Computed values

Q: What does r2SCAN+rVV10 give for a C atom (in C3H12HfN3; bonded to 2 H, N and C) of the adsorbed product of the step N-Hf(NH2)(NEtMe)2* + NH3 → N-Hf(NH2)2(NEtMe)* + HNEtMe (earlier: Hf(NEtMe)4 binds at N-H and loses NEtMe as HNEtMe, then NH3 replaces the grafted group's NEtMe with NH2, releasing HNEtMe) on β-Si3N4(0001) with 6.0 NH2 and 6.0 NH per nm² (coverage 0.67 per nm²) (remark: the product may have lower forms)?
A: The d(C–H) is 1.10 Å, the d(C–N) is 1.45 Å, the bonded C–C distance is 1.52 Å and the Δz above the uppermost heavy atom of the adsorbate-free surface is 2.9 Å.

Q: What does rev-vdW-DF2//r2SCAN+rVV10 give for tetrakis(dimethylamido)hafnium adsorbed on a full inhibitor layer of (dimethylamino)trimethylsilane (bound by SiMe3(NMe2) + H* → SiC3H9* + C2H7N; 2.5 per nm²), less one molecule per cell, on disordered RuO2 layer on Ru(0001), with 3.8 OH per nm² (a model of ruthenium's native oxide) (in-plane cell area 1.57 nm²) (remark: not checked against measurements; its electronic state is in doubt; one patch of a glass that a learned potential made)?
A: The molecular ΔE_ads (negative for binding) is -0.84 eV.